Computed values

[LDA on r²SCAN+rVV10 geometries] a shorted capacitor of polar (Pca21) Hf0.5Zr0.5O2 (001) between Ti-ended TiN(111) electrodes, 8 cation planes thick, ordered alloy, rock-salt TiN strained to fit the film, abrupt single-domain model, polarization counted from cubic fluorite, with 1 O added for each outermost cation at its top interface, at the top electrode (remark: the same calculation in r2SCAN+rVV10 missed its lab check; a band edge is near the Fermi level in r2SCAN+rVV10, so carriers may spill into the film; includes any change in the interface's bonding): Φn(P away from electrode) − Φn(P toward electrode) = 1.00 eV
[PBEsol ΔSCF on r²SCAN+rVV10 geometries] hydrogen-passivated Si0.5Ge0.5(100)-2×1 surface (one H on each dimer atom), C atom (in C7H7O; bonded to 3 C) of reacted benzaldehyde (turned into C7H7O (with H from the slab, on Si)), coverage 0.82 per nm² (remark: not checked against measurements; one random arrangement of the alloy; other products may be lower): core-level C 1s binding-energy shift (relative to C bonded to 3 C in gaseous benzaldehyde) = -1.42 eV
[r²SCAN + a Boltzmann size-effect model] SrAg5 in P6/mmm, (10-11) top surface, current along [-12-10], single crystal with fully diffuse surfaces (remark: not checked against measurements; its bulk resistivity comes from a calculation that missed its lab check): square-wire resistivity at 295 K and 5 nm linewidth = 36.0 micro-ohm cm, square-wire resistivity at 295 K and 10 nm linewidth = 23.4 micro-ohm cm, square-wire resistivity at 295 K and 20 nm linewidth = 16.8 micro-ohm cm
[rev-vdW-DF2//r²SCAN+rVV10] NH2/NH-terminated β-Si3N4(0001) (6.0 NH2 nm⁻², 6.0 NH nm⁻²), reaction N-H* + SiH2(NEt2)2 → N-SiH2(NEt2)* + HNEt2 (first ligand exchange), 1.50 nm² cell (remark: not checked against measurements): E_ads of the unreacted molecule (negative = bound) = -0.56 eV, overall reaction energy, from separated reactants to separated products = -0.40 eV, overall reaction energy at the best site found, separated reactants to separated products = -0.43 eV, product-complex energy relative to the separated reactants (products adsorbed, not yet desorbed) = -0.70 eV, E_des of the gaseous product = 0.29 eV
[PBEsol] polar orthorhombic Hf0.5Zr0.5O2 (space group 29) with cation-site Y at 6.25% and compensating O vacancies on 1.56% of the O sublattice, (111) film at +3% biaxial strain, one quasi-random Hf15Zr15Y2O63 cell, uniform polarization reversal through the tetragonal structure (remark: the same calculation in r2SCAN+rVV10 missed its lab check; the tetragonal structure is distorted; real films switch at far lower fields): intrinsic coercive field from the maximum slope of the switching path, forward = 19.2 MV/cm, theoretical intrinsic coercivity from the steepest slope of the polarization-reversal path, backward = 7.1 MV/cm
[PBE0-D3(BJ)//ωB97X-D3(BJ)] gas-phase dissociative electron attachment e⁻ + InMe2(NCO) → InMe2 + NCO⁻ (remark: not checked against measurements): Eth (thermochemical, 0 K) = 0.70 eV
[transition-state theory on r²SCAN+rVV10 with rev-vdW-DF2's prefactor] single Ta adatom on bare θ-TaN(0001), ending in Ta (remark: this method missed its lab check on barriers; the program warned about an electronic state; the slab's magnetism may be an artefact): hop frequency per pathway in the easiest direction at 25 °C = 2e+08 s⁻¹, hop frequency per pathway in the easiest direction at 100 °C = 1.2e+09 s⁻¹, hop frequency per pathway in the easiest direction at 250 °C = 9.1e+09 s⁻¹, hop frequency per pathway in the easiest direction at 400 °C = 2.8e+10 s⁻¹
[PBE0-D3(BJ)//ωB97X-D3(BJ)] gas-phase ion-pair formation e⁻ + MoCl4(NEt2) → MoCl4⁻ + NEt2⁺ (rearranged) + e⁻ (remark: not checked against measurements): Eth (thermochemical, 0 K) = 4.27 eV
[DD-PBE0 on r²SCAN geometries] interstitial Ca atom in organosilicate glass (SiCOH) with one methyl per three Si atoms, charge +2, Fermi level at mid-gap, mean over cells' lowest sites (remark: not checked against measurements; the glass is a bond-switching model): E_sol (ref. free Ca atom) = -4.17 eV
[HSE06 ΔSCF on r²SCAN+rVV10 geometries] hydroxylated (001) face of anatase-phase TiO2 bearing 4.7 terminal OH groups per square nanometer, O atom (in C6H15O3Ti; bonded to H and Ti; accepting an H bond from O, donating an H bond to O) of the adsorbed product of the step O-Ti(OiPr)3* + H2O → O-Ti(OH)(OiPr)2* + iPrOH (earlier: Ti(OiPr)4 binds at O-H and loses OiPr as iPrOH), coverage 0.78 per nm² (remark: not checked against measurements; the real surface's full reconstruction is left out; the product may have lower forms): ΔBE(O 1s) vs. gas-phase H2O (reference O bonded to 2 H) = -3.08 eV
[ωB97M-V/SMD//B3LYP-D4] Si–Si bond oxidation in Si(SiH3)F2-SiH3 (Si cluster model) by aqueous HO2⁻, 3 further explicit waters, etchant at 1 mol/L, multistep oxidation (remark: this method missed its lab check; no saddle was found, so a constrained structure stands in for it): electronic energy of the first transition state (Si-O bond formation) relative to the separated reactants = -35.0 kJ mol⁻¹
[r2SCAN] Cu atom inserted into amorphous Ti38B25N37, relaxed from the largest voids, mean over sites (remark: a learned potential made the glass): QTAIM charge of Cu at the equilibrium position = 0.32 e, VB(Cu), relaxed site = 11.6 Å3, Cu magnetic moment at the energy minimum = 0.0 Bohr magnetons, distance from Cu to its nearest neighbor at rest = 1.96 Å
[PBEsol ΔSCF on r²SCAN+rVV10 geometries] H/Si(111) (1 ML, one H on each top Si), C atom (in C5H3F6O2; bonded to 3 F and C; one of 2 alike) of reacted hexafluoroacetylacetone (enol) (turned into C5H3F6O2 (with H from the slab, on Si)), coverage 0.87 per nm² (remark: its lab check passed, but had no case like this; other products may be lower; less sure, as electrons probably drifted into a level that the hole pulls down): C 1s binding energy (referenced to the vacuum level of the adsorbate-free surface, calibrated to one measured line) = 296.84 eV
[optB88-vdW//rev-vdW-DF2] the reaction CH3C(CH)CH3* → CH3C(C)CH3* + H* on Al/Co-terminated CoAl(110) (remark: not checked against measurements): ΔE_rxn (species adsorbed separately) = -0.60 eV
[ωB97M(2)//PBE0-D3(BJ)] gas-phase reaction MoHBr3 → MoBr2 + HBr (remark: not checked against measurements): reaction enthalpy change, ΔH_rxn (298 K) = 202.5 kJ mol⁻¹
[r²SCAN on r²SCAN+rVV10 geometries] free-standing Hf0.5Zr0.5O2 slab (parent phase: polar orthorhombic Pca21, orientation: (100), cation layers: 6), polar axis c, Hf and Zr in alternate planes, with 2 × (O added as a peroxide) on each face per 26 Å² cell (remark: not checked against measurements): γ_surf (mean of both faces, relative to the crystal and free O2 at 0 K) = 2.12 J/m², E_form from bulk monoclinic P21/c and free molecular O2 at 0 K = 617.1 meV per cation, relative energy of the parent bulk polymorph, referenced to bulk monoclinic P21/c = 54.6 meV per cation, surface peroxide formation energy E_f per extra O atom (bare slab reference, O2 reservoir, negative if favorable) = 0.413 eV, E_vac(P+ face) − E_vac(P− face) = -0.15 eV